DD-RSH-CAM gives a selenium-for-oxygen substitution (Se_O) in bixbyite dysprosium(III) oxide (remark: a further charge may be stable; a charge may not be stable) a lowest stable charge of -2 e.
HSE06 predicts that Pd on Sc's site in cubic Sc2O3 (Ia-3) (on the 8a site with 6 O neighbours at a mean 2.12 Å) (remark: a further charge may be stable) has a lowest stable charge of -3 e.
HSE06 predicts that a palladium-for-boron substitution (Pd_B) in zinc-blende boron monophosphide (#216) has a lowest stable charge of -1 e.
r²SCAN with HSE06 band edges gives interstitial Pt in rhombohedral BaTiO3 (R3m) (remark: a lower state may be missing; a further charge may be stable) a lowest stable charge of 1 e.
HSE06 predicts that an iron-for-yttrium substitution (Fe_Y) in cubic yttrium(III) oxide (#206) (lattice site of multiplicity 8 and Wyckoff letter a, bonded to 6 O, bond lengths averaging 2.28 Å) (remark: a charge may not be stable; the carriers may be the host's own; a further charge may be stable; this method missed its lab check) has a lowest stable charge of -2 e.
DD-RSH-CAM predicts that a niobium-for-silicon substitution (Nb_Si) in beta-trisilicon tetranitride (#176) (remark: the carriers may be the host's own; a charge may not be stable; a further charge may be stable; this method missed its lab check) has a lowest stable charge of -5 e.
r²SCAN with HSE06 band edges gives a rhenium-for-boron substitution (Re_B) in Al₇BN₈ (#8) (chemically ordered alloy) a lowest stable charge of -2 e.
r²SCAN+rVV10 with HSE06 band edges predicts that an interstitial aluminum atom (Alᵢ) in arsenic(III) selenide (#12) (remark: a lower state may be missing; a further charge may be stable; this method missed its lab check) has a lowest stable charge of 0.00 e.
HSE06 gives a lithium-for-molybdenum substitution (Li_Mo) in 3R-molybdenum(IV) sulfide (remark: a charge may not be stable) a lowest stable charge of -3 e.
HSE06 predicts that interstitial Ta in Mg3CdTe4 (P-43m) (an ordered alloy) (remark: a lower state may be missing; this method missed its lab check) has a lowest stable charge of -1 e.